Simulation summary

Q: What does PBEsol on r2SCAN+rVV10 geometries give for a free-standing (1̄11) slab of monoclinic (P21/c) HfO₂ with 6 cation layers (bare, defects per 44 Å²: 2 Lu on Hf and 1 V_O, dopant position: middle layers) (remark: not checked against measurements)?
A: The solution energy (taking up bixbyite Lu2O3 and giving off monoclinic HfO2) is 0.701 eV per Lu and the abs. change in face-to-face E_vac offset (doped vs. undoped) is 0.09 eV.